Formula; Theory; Result
junction between Hg0.25Cd0.75Se and Zn0.5Cd0.5Se (substrate: GaSb(110)); HSE06 with spin–orbit coupling; "conduction band offset ΔEc (positive if lower in Hg0.25Cd0.75Se) 0.377 eV; valence band offset ΔEv (positive if lower in Zn0.5Cd0.5Se) 0.074 eV; calculated band gap of Hg0.25Cd0.75Se 0.922 eV; calculated band gap of Zn0.5Cd0.5Se 1.372 eV"
junction between In0.5Al0.0625Ga0.4375As and In0.25Al0.75As0.875Sb0.125 (substrate: InP(001)); HSE06 with spin–orbit coupling; "conduction band offset ΔEc (positive if lower in In0.5Al0.0625Ga0.4375As) 0.762 eV; valence band offset ΔEv (positive if lower in In0.25Al0.75As0.875Sb0.125) 0.151 eV; calculated band gap of In0.5Al0.0625Ga0.4375As 0.742 eV; calculated band gap of In0.25Al0.75As0.875Sb0.125 1.655 eV"